First-principles data

Al$_{9}$ScLu$_{2}$ (space group P$\bar{3}$m1, #164) by DFT (PBE) -> density 4.894 g/cm³, mean distance to the nearest neighbour 2.925 Å, lattice constant a 5.869 Å, lattice constant c 7.254 Å, mean distance from the Al site to its 12 nearest neighbours 2.944 Å
FeCrAs$_{2}$ (space group P$\bar{3}$m1, #164) by DFT-LDA (remark: doubtful: the run may have ended in a false, metastable or unconverged electronic or spin state) -> density of states within about 0.2 eV of the Fermi level 1.597 states/eV per atom, mean Fermi velocity 1.751 10⁵ m/s, largest spin moment on one atom 0.000 μB
AlZnZr$_{4}$C$_{2}$ (space group P$\bar{6}$m2, #187) by PET-OMat-S (machine-learned potential) -> bulk modulus 108 GPa
Al$_{4}$Se$_{3}$S (space group P3m1, #156) by PBEsol+D3 -> hole mass (harmonic mean over directions) 0.411 m_e, shear modulus (Hill average) 21.36 GPa, Young's modulus (Hill average) 53.66 GPa, elastic constant C11 99.59 GPa, elastic constant C12 28.48 GPa